NiSn in P6_3/mmc, no. 194 by HSE06 → calculated energy gap 0.00 eV
ZrF4 in P21/c, (001) surface, 11.5 Å film by WC → calculated energy gap 4.80 eV
Cu2SiS3 in Cmc21 by HSE06 → calculated energy gap 2.53 eV [observed: Cu2SiS3 (phase not stated): band gap = 2.56 eV]
CsPSSe2 (110) in Immm, no. 71, d_slab = 17.0 Å by HSE06 → calculated energy gap 2.52 eV
Si3GeS4 in C2, no. 5 by HSE06+D3 → calculated energy gap 0.98 eV
Mo4Rh5Zn (110) in P4/mmm, no. 123, d_slab = 3.9 Å by HSE06 → calculated energy gap 0.00 eV
In2AlSb3 in Imm2, (010) surface, 20.3 Å film by r2SCAN → calculated energy gap 0.95 eV
HfZr4Zn (110) in P4/mmm, no. 123, d_slab = 8.9 Å by r2SCAN+SOC → calculated energy gap 0.00 eV